Compound	System	Functional	Remark	Smallest bonded Ge–Ge distance [Å]	Maximum bond distance r_max(Ge–Ge) [Å]	Interatomic distance of the Ge-Cl bond (substrate to adsorbate) [Å]
Ge(100)-(2×1), with one OH and one H on each dimer, and every OH on the same side of the row	surface Ge atom (bonded to 3 Ge, and to Cl of the adsorbate; 1.7 Å below the adsorbate-free surface's top heavy atom) beside reacted BCl3 (split into BCl2HO (with OH from the slab, with no bond to the surface) and Cl (on Ge)), coverage 0.78 per nm²	r2SCAN+rVV10	other products may be lower	2.44	2.51	2.20